| compound | case | method | remark | energy cost of removal at the easiest site found, with any ligands abstracted from the surface [eV] |
|---|---|---|---|---|
| I/Cu(110) with 8.4 I atoms nm⁻² adsorbed on the originally clean surface | removal of one surface atom as CuI2(g), surface area of 0.72 nm² per cell | RPBE//r2SCAN+rVV10 | not checked against measurements; a rebuilt layer, which a real surface needn't reach; an upper bound | -0.23 |